Within PBEsol+U, a two-dimensional (2D) nanosheet of CdSn3O4 is found to have a hole mass (harmonic mean over directions) of 3.915 m_e. orthorhombic Ba3ZrTi2O9 [Amm2, #38] (+3% biaxial strain parallel to (100), zero out-of-plane strain) was studied in WC, where its hole mass (harmonic mean over directions) equals 1.473 m_e. Within DFT-r2SCAN, monoclinic ordered In0.125Ga0.5Al0.375N [Cm, #8] is found to have a hole mass (harmonic mean over directions) of 0.715 m_e. Within DFT-PBEsol, rhombohedral YAl3O6 [R3, #146] (+1.6% axial strain in the [0001] direction) (remark: doubtful) is found to have a hole mass (harmonic mean over directions) of 2.111 m_e. In the lab, AlSb (F-43m) shows a hole mass of 0.4 m_e (mean value). cubic AlSb was studied in DFT-r2SCAN, where its hole mass (harmonic mean over directions) equals 0.199 m_e. Within DFT-PBE, tetragonal HfGeSi2O8 [I-4m2, #119] is found to have a hole mass (harmonic mean over directions) of 2.103 m_e. Within vdW-DF2, monoclinic YLuSi2O7 [C2, #5] ((001)-plane biaxial strain: +1.6%) (remark: doubtful) is found to have a hole mass (harmonic mean over directions) of 2.507 m_e. Experimentally, unstrained TiO2 (anatase, I41/amd) has a hole mass of 0.8 m_e. TiO2-II [Pbcn] (+0.8% uniaxial strain along [001]) was studied in GFN1-xTB (tight binding), where its hole mass (harmonic mean over directions) equals 1.144 m_e, its energy relative to the unstrained cell equals 0.417 meV/atom and its uniaxial stress, positive in tension equals 1.798 GPa. A two-dimensional (2D) nanosheet of ordered PbS0.5Se0.5 was studied in AM05 (remark: doubtful), where its hole mass (harmonic mean over directions) equals 0.214 m_e. Within DFT-r2SCAN, Mg2Cd4Se3Te3 [P3m1] (-2.4% uniaxial strain along [11-20], other dimensions held) (remark: doubtful: the differences between the cells may be largely numerical noise or rounding) is found to have a hole mass (harmonic mean over directions) of 0.341 m_e. When SiC (P63mc) is measured, the hole mass is 1 m_e (6H, p-type, Hall measurements). moissanite-6H (SiC) was studied in DFT-PBE, where its hole mass (harmonic mean over directions) equals 0.617 m_e. Within GLLB-SC, monoclinic TaNb2VO10 [Pm, #6] (12 GPa) is found to have a hole mass (harmonic mean over directions) of 2.664 m_e.